{"formula": "orthorhombic CuLiS2", "sg": "Pnnm, no. 58", "case": "(010)-plane biaxial strain: -3%", "xc": "DFT (PBEsol)", "strain-induced change in total energy [meV/atom]": 10.18, "half-trace of the in-plane stress tensor (compression negative) [GPa]": -3.385}
{"formula": "monoclinic BiMn2CuSe4", "sg": "Cm, no. 8", "case": "under uniaxial strain of +2% in the [010] direction", "xc": "DFT (PBEsol)", "volume per atom [Å3/atom]": 24.0}
{"formula": "CdZnTe2", "sg": "P-4m2", "xc": "DFT (PBE)", "volume per atom [Å3/atom]": 32.2}
{"formula": "high quartz (silica)", "xc": "DFT (PBEsol)", "calculated Eg [eV]": 5.70, "experiment": "SiO2 (phase not stated): band gap = 9.0 eV (300 K)"}
{"formula": "BiSbS3", "case": "freestanding sheet", "xc": "DFT (PBE)", "remark": "doubtful", "VBM depth below vacuum [eV]": 6.20}
{"formula": "AlF3", "sg": "Pm-3m", "case": "+2% biaxial strain in the (001) plane, other dimensions held", "xc": "DFT (PBEsol)", "remark": "doubtful", "directional harmonic mean hole mass ⟨1/mh*⟩⁻¹ [m₀]": 2.345}
{"formula": "tetragonal Au5Co3", "sg": "P4mm, no. 99", "xc": "PET-OMat-S (machine-learned potential)", "remark": "without LO-TO splitting", "ω_max(Γ) [1/cm]": 233}
{"formula": "orthorhombic NiPt2Si6", "sg": "Immm, no. 71", "xc": "optB88-vdW", "formation energy per atom [eV atom⁻¹]": -0.29}